We ran r²SCAN+rVV10 on a-Sc2O3 (over 5 cells of 105 atoms) (remark: a learned potential made the glass) and found that its density is 3.84 g/cm³.

We ran r²SCAN+rVV10 on Si-doped t-HfO2 (P42/nmc, 6.25% Si on cation sites) (clamped to the polar phase's (111) plane at +1% biaxial strain, in its own lowest orientation, one quasi-random Hf30Si2O64 cell) (remark: the tetragonal cell is distorted, and is tetragonal only on average) and found that its calculated density is 10.113 g/cm3 and its effective polar phonon wavenumber is 234 cm⁻¹.

When wurtzite Al0.75Sc0.25N alloyed with Lu at 4.17% of the cation sites (stress-free, one quasi-random Al34Sc12Lu2N48 cell) is calculated with r²SCAN+rVV10, the calculated density is 3.749 g/cm3, the ω_eff,⊥ of the polar phonons (⊥ c) is 615 cm⁻¹ and the c-axis effective polar phonon wavenumber is 504 cm⁻¹.

When chemical (antisite) disorder in ruthenium silicide Ru2Si (space group No. 62) (long-range order parameter 0.74, where 1 is ordered and 0 random) is calculated with GGA-PBEsol, the theoretical density is 9.78 g/cm3 and the volumetric strain with respect to the ideal crystal with an equal number of sites (error bar of at least 0.5 percentage points) is 1.3 %.

We ran r²SCAN+rVV10 on polar orthorhombic (Pca21) Hf0.5Zr0.5O2 with Y on 6.25% of the cation sites, Gd on 6.25% of the cation sites and compensating vacancies on 3.12% of the O sites (stress-free, one quasi-random Hf14Zr14Y2Gd2O62 cell) and found that its calculated density is 7.955 g/cm3 and its effective polar phonon wavenumber is 287 cm⁻¹.

We ran r²SCAN+rVV10 on Ce-doped t-HfO2 (P42/nmc, 6.25% Ce on cation sites) (clamped to the polar phase's (111) plane at 0% biaxial strain, in its own lowest orientation, one quasi-random Hf30Ce2O64 cell) and found that its calculated density is 10.333 g/cm3 and its effective polar phonon wavenumber is 148 cm⁻¹.

When chemical (antisite) disorder in Mo-Al compound Mo3Al (space group No. 223) (long-range order parameter 0.89, where 1 is ordered and 0 random) is calculated with GGA-PBEsol, the theoretical density is 8.80 g/cm3 and the volumetric strain with respect to the ideal crystal with an equal number of sites (error bar of at least 0.5 percentage points) is 0.5 %.

We ran r²SCAN+rVV10 on Sc-substituted polar orthorhombic Hf0.5Zr0.5O2 with Sc on 12.5% of cation sites and 3.12% of the O sites vacant to compensate it ((111) film at 0% biaxial strain, one quasi-random Hf14Zr14Sc4O62 cell) and found that its calculated density is 7.667 g/cm3 and its effective polar phonon wavenumber is 266 cm⁻¹.

We ran rev-vdW-DF2 on crystalline Al(C7H13N)Cl2H (C7H13N SMILES: C1CN2CCC1CC2) (molecular crystal, space group P21/c, hypothetical packing copied from the Ga analogue) and found that its calculated density is 1.407 g/cm3, its lattice constant along the unique axis is 15.717 angstrom and its wavenumber of the lowest-lying optical phonon at the Brillouin zone center is 26 cm⁻¹.

We ran r²SCAN+rVV10 on tetragonal (P42/nmc) Hf0.5Zr0.5O2 with Er on 6.25% of the cation sites and compensating vacancies on 1.56% of the O sites (stress-free, one quasi-random Hf15Zr15Er2O63 cell) and found that its calculated density is 8.382 g/cm3 and its effective polar phonon wavenumber is 202 cm⁻¹.

We ran rev-vdW-DF2 on solid Zr(C14H18Si2)(NEt2)2 (C14H18Si2 has SMILES C[Si]1(C)c2ccc[c-]2[Si](C)(C)c2ccc[c-]21) (molecular crystal, space group P21/c, 4 formula units per primitive cell) and found that its calculated density is 1.382 g/cm3 and its lattice constant along the unique axis is 9.076 angstrom.

When monoclinic Hf0.5Zr0.5O2, space group P21/c, doped with lanthanum (6.25% of cation sites) and containing 1.56% compensating oxygen vacancies (clamped to the polar phase's (001) plane at +3% biaxial strain, in its own lowest orientation, one quasi-random Hf15Zr15La2O63 cell) is calculated with r²SCAN+rVV10, the calculated density is 7.709 g/cm3 and the effective polar phonon wavenumber is 321 cm⁻¹.